Calculated properties

Crystal, Space group, Method, Remark, Result
B2GaLaO6, R-3, GGA-PBEsol, -, G_VRH 52.69 GPa; Hill-averaged Young's modulus 142.1 GPa; single-crystal elastic constant C11 294.9 GPa; single-crystal elastic constant C12 132.0 GPa; single-crystal elastic constant C13 109.8 GPa
V2Ir3Zn, P4/mmm, MACE-MPA-0 (machine-learned potential), -, G_VRH 104.8 GPa; Hill-averaged Young's modulus 274.1 GPa; single-crystal elastic constant C11 421.1 GPa; single-crystal elastic constant C12 106.9 GPa; single-crystal elastic constant C13 189.0 GPa; single-crystal elastic constant C33 318.8 GPa
AsGaInN, Pmm2, MACE-MPA-0 (machine-learned potential), doubtful: it relaxed to a cell whose proportions differ from the given one's by over 8%, G_VRH 19.96 GPa; Hill-averaged Young's modulus 54.90 GPa; Poisson's ratio (Voigt–Reuss–Hill average) 0.376; Vickers hardness H_V from an empirical formula 3.013 GPa; longitudinal wave speed c_L in a polycrystal 4.115 km/s; polycrystalline shear wave velocity 1.837 km/s
AgAl6RhW4, P-3m1, PET-OMat-S (machine-learned potential), -, G_VRH 60.81 GPa; Hill-averaged Young's modulus 163.5 GPa; single-crystal elastic constant C11 257.4 GPa; single-crystal elastic constant C12 127.4 GPa; single-crystal elastic constant C13 118.2 GPa; single-crystal elastic constant C33 343.6 GPa